{"formula": "Fe5Ir", "sg": "C2/m", "xc": "PBEsol", "E_f [eV/atom]": 0.00}
{"formula": "CdPt3", "sg": "Cmmm", "xc": "PET-OMat-S (machine-learned potential)", "E_f [eV/atom]": -0.19}